formula, space group, system, functional, remark, formation energy [eV]
CoAgCu2Al6, P3m1, "neutral antisite Co on the Cu sublattice (next to 8 Al and 3 Co), pure-element reservoirs, 30-atom supercell", revPBE, doubtful: it includes the strain energy of another functional's geometry, -0.91